* Al(CH3CH(CH2)CH3)Cp adsorbed on Al/Cu-terminated η2-CuAl(001) (axes b < c < a): rev-vdW-DF2 net Bader charge of the adsorbate 0.21 e, ΔΦ_ads at an area of 1.48 nm² per adsorbate -0.43 eV, maximum harmonic vibrational wavenumber of the adsorbate 3132 cm⁻¹
* Ir(hfac)(CO)2 adsorbed on Ir(211) precovered with 5.5 H per nm², 1.82 nm² cell, hfac: hexafluoroacetylacetonate: rev-vdW-DF2 net Bader charge of the adsorbate -0.63 e, change in surface work function after adsorption 0.19 eV, maximum harmonic vibrational wavenumber of the adsorbate 3067 cm⁻¹